| Formula | Symmetry | Method | Computed energy gap [eV] |
|---|---|---|---|
| monoclinic ordered Cs$_{0.5}$Na$_{0.5}$H$_2$N | Pm | DFT-HSE06 | 2.8 |